Calculated properties

## HfO2 (Pca21), Si on Hf's site next to Ta on Hf's site
HSE results
metastable donor level (0/+) above Ev: 4.89 eV
metastable donor level (0/+) below Ec: 1.20 eV
metastable acceptor level (−/0) above Ev: 4.77 eV
metastable acceptor level (−/0) below Ec: 1.32 eV
metastable triple acceptor level (3−/2−) above Ev: 5.57 eV
metastable triple acceptor level (3−/2−) below Ec: 0.52 eV